Simulation summary

1. amorphous Ga-Zn oxide (Ga:Zn = 1:5), H atom (neighbours Zn at 1.70 Å (which has 3 O), Zn at 1.71 Å (3 O); nearest O at 2.88 and 2.88 Å) at an O vacancy holding two H (charge 0; as two H on metals; the missing O was bonded to 1 Ga and 3 Zn; nearest metals Ga at 1.8 Å, Zn at 2.0 Å, Zn at 2.7 Å, Zn at 2.8 Å and Zn at 3.1 Å): HSE06 on r2SCAN geometries (remark: such values missed their lab check, which had only other elements; a learned potential made the glass) quadrupole coupling C_Q of ²H 0.053 MHz, field-gradient asymmetry η 0.51